- Cu4AuHf [F-43m, #216], Hf-site Sc, 1 of 4 replaced: optB88-vdW average DOS within approximately ±0.4 eV of the Fermi level 0.443 states/eV per atom
- GeSi3C [R-3m], neutral Ge-on-Si antisite (site 1 of 3), 40-atom cell: DFT-r2SCAN average DOS within approximately ±0.4 eV of the Fermi level 0.054 states/eV per atom
- Ga2HgHf [C2/m, #12]: DFT-PBEsol average DOS within approximately ±0.4 eV of the Fermi level 0.337 states/eV per atom
- AlB2-type scandium diboride [P6/mmm, #191]: HSEsol average DOS within approximately ±0.4 eV of the Fermi level 0.228 states/eV per atom
- PdIr2Y3 [Cmmm, #65], neutral Pd-on-Ir antisite defect, 24 atoms per supercell: optB88-vdW average DOS within approximately ±0.4 eV of the Fermi level 0.481 states/eV per atom
- Pd6HfSc [P4/mmm, #123]: SCAN average DOS within approximately ±0.4 eV of the Fermi level 0.444 states/eV per atom
- Al3Cu6Co [P3m1, #156]: LAK average DOS within approximately ±0.4 eV of the Fermi level 0.321 states/eV per atom, electron spin polarization in an energy window around E_F -15.19 %, highest spin moment of any atom 1.571 μB
- Ga3PtRu2 [P4/mmm, #123]: DFT-r2SCAN average DOS within approximately ±0.4 eV of the Fermi level 0.442 states/eV per atom
- Mg2InBi [P4/mmm], Pb substituting for Bi, 1 in 8: rev-vdW-DF2 average DOS within approximately ±0.4 eV of the Fermi level 0.396 states/eV per atom
- TaTi2Ge [P4/mmm, #123]: MS0 average DOS within approximately ±0.4 eV of the Fermi level 0.799 states/eV per atom
- Ag5Pt4 [I4/mmm, #139]: HISS average DOS within approximately ±0.4 eV of the Fermi level 0.344 states/eV per atom
- MoNbSe3Te [P-3m1, #164]: DFT (LDA) average DOS within approximately ±0.4 eV of the Fermi level 0.454 states/eV per atom